Q: What does RPBE give for Sb occupying an interfacial Si site in the coincidence-matched Si-terminated CoSi2(111)/Ta-terminated WC-type TaN(0001) heterostructure (areal solute density 1/0.86 nm⁻², commensurate 7:12 surface cells, θ = 10.9°, ε(TaN) = -2.2%, -2.2%) (remark: the same calculation in r2SCAN missed its lab check; an idealized interface, with no sites tried inside the TaN; the conductor would break within itself first)?
A: The Rice-Wang change in work of separation per solute atom, solute on the CoSi2 fracture surface (negative if embrittling) is -1.89 eV.

Task: estimate the HSE06-D3(BJ)//r2SCAN+rVV10 result for the reaction Si(CH3COO)2* + CH3COOH(g) → Si(CH3COO)3* + H* (on O) at a top Si atom (originally bonded to 4 O) on amorphous SiO2 with 1.4 free OH groups per square nanometre (1.45 nm^2 surface supercell) (remark: not checked against measurements; a state may be metastable; another Si also takes a fifth neighbour, which the equation doesn't show; one patch of a glass that a learned potential made; the site is in a strained three-membered ring; the surface is metastable, as it has a lower form).
Answer: reaction energy of the ligand's uptake -0.85 eV

Task: estimate the HSE06 result for In on Zr's site in monoclinic ZrO2 (space group P21/c) (charge 0, spin 1/2, about C1 symmetry, nucleus: Zr with 7 O at 2.06 to 2.28 Å, 2.13 Å from the atom with the most spin) (remark: a lower, rearranged state exists; the isotropic part is numerically unsure by about 3 MHz; the isotropic part lacks core polarization).
Answer: ⁹¹Zr hyperfine interaction tensor eigenvalue closest to zero 9.24 MHz, ⁹¹Zr principal hyperfine coupling constant of intermediate magnitude 9.80 MHz and ⁹¹Zr hyperfine interaction tensor eigenvalue of greatest magnitude 11.0 MHz

Task: estimate the transition-state theory on rev-vdW-DF2//r2SCAN+rVV10 result for the reaction Me* + H* → CH4 (ligand's removal by adsorbed hydrogen; following CH4 → Me* + H*) on clean Pt(111) (periodic surface cell, 1.07 nm²) (remark: not checked against measurements; its electronic state is in doubt).
Answer: log10 of the rate constant in s⁻¹ at 100 °C 2.4, log10 of the rate constant in s⁻¹ at 200 °C 4.7, log10 of the rate constant in s⁻¹ at 300 °C 6.2 and log10 of the rate constant in s⁻¹ at 400 °C 7.3

Q: What does r²SCAN give for an O atom (bonded to 2 In and 1 Ga; 3.32 Å from the defect) at an O vacancy holding one H (charge +1; as H on metal; the missing O was bonded to 1 In and 2 Ga; nearest metals Ga at 1.6 Å, In at 2.1 Å, Ga at 2.1 Å, In at 3.5 Å and Ga at 3.7 Å) in amorphous ternary oxide containing indium and gallium in a mole ratio of 1 to 1 (remark: not checked against measurements; a learned potential made the glass; without the cell's charged background, about 0.2 eV higher per unit of positive charge; with the core hole its sign may differ)?
A: The O 1s BE shift (initial state only) vs. mean O BE of the defect-free film is 0.14 eV and the initial-state ΔBE(O 1s) vs. the same atom without the defect is 0.01 eV.

Task: estimate the transition-state theory with Eckart tunneling on CCSD(T)//ωB97X-D3(BJ) result for the gas-phase formation of InHF2 and SiHCl2F from InF3 and SiH2Cl2 via ligand exchange (remark: not checked against measurements; overstated, as the saddle lies below the reactants; its basis overbinds saddles with such heavy atoms, so the barrier is probably too low).
Answer: log₁₀ of the rate coefficient in cm³ molecule⁻¹ s⁻¹ at 100 °C in the high-pressure limit -13.5, log₁₀ of the rate coefficient in cm³ molecule⁻¹ s⁻¹ at 200 °C in the high-pressure limit -13.7, log₁₀ of the rate coefficient in cm³ molecule⁻¹ s⁻¹ at 300 °C in the high-pressure limit -13.8 and log₁₀ of the rate coefficient in cm³ molecule⁻¹ s⁻¹ at 400 °C in the high-pressure limit -13.9

Task: estimate the RPBE on r2SCAN geometries result for Ru on Si's site in Pd2Si (space group P-62m) (the lowest of the inequivalent sites).
Answer: Ru site moment, m(Ru) 1.11 μB

Q: What does transition-state theory with Eckart tunneling on PW6B95-D3(BJ)//ωB97X-D3(BJ) give for the gas-phase reaction Ru(C2H5)Cp(CO)2 + SiH3NHSiH3 → Ru(N(SiH3)2)Cp(CO)2 + C2H6 (second reactant: a molecular model of an imide bridge; surface modeled: silicon nitride) (remark: not checked against measurements; one step's saddle wasn't found in DFT)?
A: The log₁₀ of the rate coefficient in cm³ molecule⁻¹ s⁻¹ at 100 °C in the high-pressure limit is -42.3, the log₁₀ of the rate coefficient in cm³ molecule⁻¹ s⁻¹ at 200 °C in the high-pressure limit is -36.7, the log₁₀ of the rate coefficient in cm³ molecule⁻¹ s⁻¹ at 300 °C in the high-pressure limit is -33.0 and the log₁₀ of the rate coefficient in cm³ molecule⁻¹ s⁻¹ at 400 °C in the high-pressure limit is -30.4.

Task: estimate the PBEsol ΔSCF on r2SCAN geometries result for a substitutional Bi impurity at the Y site in cubic yttria (space group Ia-3, no. 206) (charge -2, on the Y site with 6 O at 2.25 to 2.33 Å, atom: O with 3 Y at 2.13 to 2.23 Å, 3.4 Å from the defect) (remark: such values missed their lab check).
Answer: O 1s core-level binding energy shift from the defect-free crystal -1.24 eV

Q: What does ωB97M-V//r2SCAN+rVV10 give for the etch step *TiBr3 + HBr(g) → *TiBr3-Br + H (on 1 O), where Br is shared with Ti (HBr splitting its H-Br bond; once the site has reacted with 3 HBr) on bare anatase TiO2(001) (1.28 nm² cell) (remark: not checked against measurements; the surface is metastable, as it has a lower form)?
A: The ΔE_ads before reaction (negative if bound) is -0.60 eV.

Q: What does r2SCAN+rVV10//rev-vdW-DF2 give for the reaction 3 MoH2Cp2(g) + SiCl4(g) + 14 H2(g) → Mo3Si(s) + 15 C2H4(g) + 4 HCl(g) (remark: this method missed its lab check, putting depositions too far uphill)?
A: The electronic contribution to the reaction energy is 1.50 eV, the Gibbs free energy change at 200 °C for gaseous reactants and products each at 1 bar is 0.11 eV, the Gibbs free energy change at 300 °C for gaseous reactants and products each at 1 bar is -0.58 eV and the Gibbs free energy change at 400 °C for gaseous reactants and products each at 1 bar is -1.22 eV.

Q: What does r2SCAN with semicore states give for a Zn atom (bonded to 5 O at 1.98 to 2.15 Å) in amorphous indium gallium zinc oxide with an atomic ratio of In:Ga:Zn = 5:1:3 (quenched sample no. 5, free of defects) (remark: such values missed their lab check; a learned potential made the glass)?
A: The ⁶⁷Zn quadrupolar coupling constant C_Q is 22.5 MHz.

Q: What does ωB97X-D3(BJ) give for the transition structure for formation of Hf(C2H5)2Cl2 and Zn(C2H5)Cl via gas-phase ligand exchange of Hf(C2H5)Cl3 with Zn(C2H5)2 (on the singlet potential energy surface)?
A: The magnitude of ν_imag is 37 cm^-1, the additional inter-reactant Hf–H bond distance is 2.28 angstrom, the Hf–H Mayer BO (additional inter-reactant bond) is 0.14, the additional inter-reactant Cl–Zn bond distance is 2.81 angstrom, the Cl–Zn Mayer BO (additional inter-reactant bond) is 0.16 and the Hirshfeld fragment charge (first reactant) is -0.15 e.

Q: What does harmonic transition-state theory on optB88-vdW//rev-vdW-DF2 give for cyclo[CCCCHCHCH]_ads → cyclo[CCCCCHCH]_ads + H_ads at the Si/Ti-terminated Ti5Si3(0001) surface (remark: the same calculation in rev-vdW-DF2 missed its lab check on barriers; the program warned about an electronic state)?
A: The decadic logarithm of the forward rate coefficient in s⁻¹ at 200 °C is -10.2, the decadic logarithm of the forward rate coefficient in s⁻¹ at 300 °C is -6.1, the decadic logarithm of the forward rate coefficient in s⁻¹ at 400 °C is -3.1 and the log10 of the site-normalized backward rate constant in s⁻¹ at unit coverages, 300 °C is -4.1.

Task: estimate the rev-vdW-DF2 result for the reaction H2O* → OH* + H* on Ru(0001) precovered with 3.1 Me-amd per nm² (1.59 nm² cell, Me-amd: N,N'-dimethylacetamidinate) (remark: this method missed its lab check on clean surfaces' barriers).
Answer: activation energy from the adsorbed reactant 0.44 eV and activation barrier for the back reaction starting from separately adsorbed products 1.03 eV

Q: What does rev-vdW-DF2//r2SCAN+rVV10 give for the ligand transfer F* + GeCl4 → Cl* + GeFCl3, which hands Cl to a top Al atom (originally bonded to 2 O and 2 F) on am-Al2O3 with 7.2 F per nm² of surface (1.11 nm^2 surface supercell) (remark: r2SCAN+rVV10 missed its lab check on barriers; a lower path may exist; one patch of a glass that a learned potential made; the surface is metastable, as it has a lower form)?
A: The Ea from the adsorbed state is 0.83 eV, the transition state energy with respect to the separated reactants is 0.34 eV, the reverse barrier height referenced to the adsorbed products is 0.26 eV and the overall energy barrier, desorption included (largest energy rise from any state to any later state) is 0.86 eV.

Task: estimate the BEEF-vdW on rescaled rev-vdW-DF2 geometries result for one rhodium atom replacing a host atom 1.7 Å beneath the (100) face of ferromagnetic nickel (remark: the same calculation in rev-vdW-DF2 missed its lab check on pure metals).
Answer: Rh_Ni defect formation energy (μ_Rh from solid Rh, μ_Ni from ferromagnetic bulk Ni) 0.10 eV and ΔE_seg (this site minus the equivalent site at 5.2 Å depth) -0.01 eV

Task: estimate the RPBE on r2SCAN+rVV10 geometries result for free-standing monolayer 1H-MoS2 with one Re_Mo substitutional defect and one adsorbed Zr atom (remark: the same calculation in r2SCAN+rVV10 missed its lab check; a lower state that displaces an atom of the sheet isn't counted).
Answer: depth of the deepest binding site below the free-atom energy (positive if bound) 3.16 eV and energy relative to an adatom on the pristine sheet at its deepest site -0.64 eV

Task: estimate the DD-PBE0 on HSE06 geometries result for a substitutional Co impurity at the Al site in wurtzite aluminum nitride (charge -1, spin 3/2, about C3v symmetry, nucleus: N with 3 Al at 1.84 to 1.86 Å and 1 Co at 2.02 Å, 2.02 Å from the atom with the most spin, mean of 3 alike).
Answer: a_iso(¹⁴N) 3.36 MHz, axial part b of the ¹⁴N hyperfine interaction (A∥ = a_iso + 2b) 0.75 MHz, CQ(¹⁴N) 0.22 MHz and Voronoi atomic spin population ρ 0.061 electrons

Q: What does r2SCAN+rVV10 give for single F atom on free-standing graphene, divacancy with 4 rim C → N substitutions (remark: the atom probably desorbs more easily than it passes)?
A: The ZPE correction to the penetration barrier, from the adsorbed state is 0.01 eV.

Q: What does ωB97M-V/C-PCM//B3LYP-D4 give for NH2O⁻ attack on the germanium model cluster Ge(GeH3)3-H in water with cleavage of the Ge–H bond (with 3 extra explicit water molecules and 1 M etchant, via an associative route other than the lowest route identified) (remark: this method missed its lab check; the vibrations don't confirm a saddle; ωB97M-V's barriers for Ge and SiGe are far above those from measured etch rates)?
A: The Gibbs energy of activation at 25 °C taken as the largest increase from the reactants or any preceding minimum is 120.2 kJ mol⁻¹.

Task: estimate the HSE06 on r2SCAN geometries result for a Ga atom (bonded to 4 O; 3.30 Å from the defect) at an O vacancy holding two H (charge 0; as two H on metals; the missing O was bonded to 1 In, 1 Ga and 1 Zn; nearest metals Zn at 1.8 Å, Ga at 2.1 Å, In at 2.6 Å, Ga at 3.1 Å and Ga at 3.2 Å) in amorphous In-Ga-Zn oxide (In:Ga:Zn = 1:2:1) (remark: such values missed their lab check; a learned potential made the glass).
Answer: ⁷¹Ga quadrupole coupling constant (C_Q) 9.9 MHz

Task: estimate the RPBE//rev-vdW-DF2 result for the surface reaction Ni(CH2CHCH2)2(a) → Ni(CH2CHCH2)(a) + CH2CHCH2(a) on Si-terminated NiSi2(111) with I preadsorbed at 5.2 atoms nm⁻² (cell cross-section 1.15 nm^2) (remark: the reactant is unbound in this method, so this means little).
Answer: activation energy from the adsorbed reactant 0.07 eV

Q: What does rev-vdW-DF2 give for atomic F adsorbed on Si-terminated MnP-type RhSi(011) (axes b < a < c) precovered with 10.1 F per nm² (1.58 nm² cell) (remark: the surface itself rearranges; the layer has a lower arrangement that the search missed; may include a further rebuilding of the surface)?
A: The q_Bader(ads) is -0.85 e, the work-function difference between the surface with and without the adsorbate is 0.10 eV and the highest-frequency harmonic mode of the adsorbate is 566 cm^-1.